Computed values

Within CAM-B3LYP, C_O (6-fold site) in BaZrO3 [I4/mcm] (16.7% C-doped) is found to have a cell spin magnetic moment of 2 μB and a highest spin magnetic moment among all atomic sites of 0.762 μB. Within r2SCAN+rVV10, a neutral S vacancy (site 1 of 3) in La3VAlS7 [P63] (24-atom cell) (remark: not the ground state) is found to have a cell spin magnetic moment of 6 μB and a highest spin magnetic moment among all atomic sites of 2.437 μB. Ti_Sb (site 1 of 2) in GeSb2Te4 [R3m] (1 out of 8) was studied in r²SCAN, where its cell spin magnetic moment equals 1 μB and its highest spin magnetic moment among all atomic sites equals 1.021 μB. As_Te (site 6 of 7) in W4STe7 [Pm] (1 out of 14) was studied in LDA (remark: doubtful), where its cell spin magnetic moment equals 0.000 μB and its highest spin magnetic moment among all atomic sites equals 0.000 μB. Within r²SCAN, Ta_U in Cs2UBr6 [Fm-3m] (1 out of 4) is found to have a cell spin magnetic moment of 6.999 μB and a highest spin magnetic moment among all atomic sites of 2.158 μB. Within LDA, neutral F_i in Ga5AlAsSb5 [Pm] (simulation box of 24 atoms) (remark: doubtful: the moment doesn't fit the electron count, so bands are partly filled on this k-mesh) is found to have a cell spin magnetic moment of 0.628 μB and a highest spin magnetic moment among all atomic sites of 0.338 μB. Within r2SCAN+D3(BJ)-ATM, Ca substituting for K (3-fold site) in K7NbAs4 [Pmn21] (1 in 14) is found to have a cell spin magnetic moment of 1 μB and a highest spin magnetic moment among all atomic sites of 0.185 μB. Neutral V_La in BaMgLa2O5 [Immm] (simulation box of 45 atoms) was studied in r2SCAN+D3(BJ)-ATM, where its cell spin magnetic moment equals 3 μB and its highest spin magnetic moment among all atomic sites equals 0.556 μB. Within HLE17, S_Br in InSnVBr6 [P312] (1 out of 18) is found to have a cell spin magnetic moment of 5 μB and a highest spin magnetic moment among all atomic sites of 2.205 μB. C_N in BaZrN2 [I-42d] (6.25% C-doped) was studied in r²SCAN, where its cell spin magnetic moment equals 0.999 μB and its highest spin magnetic moment among all atomic sites equals 0.301 μB. Within MS-B86bl, Au substituting for Si in 2H-SiC [P63mc] (6.25% Au) is found to have a cell spin magnetic moment of 3 μB and a highest spin magnetic moment among all atomic sites of 0.564 μB. Within r²SCAN, neutral V_Cd (site 3 of 5) in Cd5Zn3S7Se [P3m1] (simulation box of 48 atoms) (remark: doubtful) is found to have a cell spin magnetic moment of 0.478 μB and a highest spin magnetic moment among all atomic sites of 0.101 μB. Neutral V_Zn (next to 3 S and 1 Se) in Be2Zn3S3Se2 [R3m] (simulation box of 70 atoms) was studied in r²SCAN (remark: doubtful: the moment doesn't fit the electron count, so bands are partly filled on this k-mesh), where its cell spin magnetic moment equals 1 μB and its highest spin magnetic moment among all atomic sites equals 0.084 μB. Pb substituting for Bi in FeBi2HfO6 [P21/c] (1 in 8) was studied in revPBE0, where its cell spin magnetic moment equals 17 μB and its highest spin magnetic moment among all atomic sites equals 4.170 μB. K_W (5-fold site) in triclinic La2W2O9 (1 out of 4) was studied in v2-sregTM, where its cell spin magnetic moment equals 5 μB and its highest spin magnetic moment among all atomic sites equals 0.939 μB. A neutral Ti vacancy (site 2 of 2) in Ti2IrO5 [C2/m] (48-atom cell) was studied in HSEsol, where its cell spin magnetic moment equals 2 μB and its highest spin magnetic moment among all atomic sites equals 0.640 μB. S_Cl (site 2 of 4) in GaAlCl4 [P2_1/c] (1 out of 16) was studied in LDA, where its cell spin magnetic moment equals 1 μB and its highest spin magnetic moment among all atomic sites equals 0.317 μB. Within MS2, Cd_Al (site 1 of 3) in InAl3N4 [R3m] (1 out of 12) (remark: doubtful: the moment doesn't fit the electron count, so bands are partly filled on this k-mesh) is found to have a cell spin magnetic moment of 0.848 μB and a highest spin magnetic moment among all atomic sites of 0.178 μB. Ir_Mg in wurtzite MgSe (6.25% Ir-doped) was studied in mBJ, where its cell spin magnetic moment equals 3 μB and its highest spin magnetic moment among all atomic sites equals 1.946 μB. Within PBEsol+U, Mn_Zn in LiNbO3-type ZnTiO3 (25% Mn-doped) is found to have a cell spin magnetic moment of 5 μB and a highest spin magnetic moment among all atomic sites of 4.510 μB. Sc substituting for Cd in stannite Cu2CdGeSe4 [I-42m] (1 in 5) was studied in r2SCAN+D3(BJ), where its cell spin magnetic moment equals 0.926 μB and its highest spin magnetic moment among all atomic sites equals 0.298 μB. Neutral V_Rb in CsRbCdHgSb2 [P3m1] (simulation box of 24 atoms) was studied in r2SCAN+D3(BJ)-ATM (remark: doubtful), where its cell spin magnetic moment equals 0.217 μB and its highest spin magnetic moment among all atomic sites equals 0.025 μB. Ga_Nb in monoclinic wolframite ScNbO4 (1 out of 4) was studied in TM, where its cell spin magnetic moment equals 2 μB and its highest spin magnetic moment among all atomic sites equals 0.613 μB. Within r²SCAN, Ti_Sc in ScNi2AsO6 [R3] (1 out of 4) is found to have a cell spin magnetic moment of 1 μB and a highest spin magnetic moment among all atomic sites of 1.627 μB.